{"compound": "tungstia", "space_group": "P21/c, monoclinic", "method": "r2SCAN+U", "computed E_g [eV]": 2.32, "experimental value": "WO3 (phase not stated): band gap 2.7 eV (indirect, approximate)"}
{"compound": "Ba4HfO6", "space_group": "R-3c", "method": "r2SCAN meta-GGA", "ε_inf": 4.01, "lowest zone-centre optical mode frequency [cm-1]": 47, "highest Γ-point phonon frequency including LO–TO splitting [cm-1]": 583}
{"compound": "NiAs-type nickel bismuthide(20-21) surface", "space_group": "P63/mmc, hexagonal", "method": "r2SCAN meta-GGA", "hydrogen adsorption energy calculated with the r²SCAN functional [eV]": -0.45, "sulfur adsorption energy calculated with the r²SCAN functional [eV]": -0.86, "difference in adsorption energies (H minus S) at the r²SCAN level [eV]": 0.40}
{"compound": "ScPd6Cu(331) surface", "space_group": "Fm-3m, cubic", "method": "r2SCAN meta-GGA", "surface energy γ [J/m^2]": 1.65}